Simulation summary

Bi<sub>2</sub>CdTe<sub>2</sub>Se<sub>2</sub> (C2) | r²SCAN | volume: 32.1 Å³/atom
CrPb2 (P6222) | GGA-PBEsol (remark: not the ground state) | density of states within about 0.2 eV of the Fermi level: 0.626 states/eV per atom | spin polarisation near the Fermi level: -3.58 % | largest spin moment on one atom: 4.065 μB
TiRhAs (F-43m), +2% uniaxial strain along [111], other dimensions held | r²SCAN | energy relative to the unstrained cell: 5.139 meV/atom | uniaxial stress, positive in tension: 5.198 GPa
AlNi<sub>2</sub>Fe<sub>2</sub> (R-3m) | RPA@PBEsol (remark: doubtful: it includes the strain energy of another functional's geometry) | formation energy: -0.22 eV/atom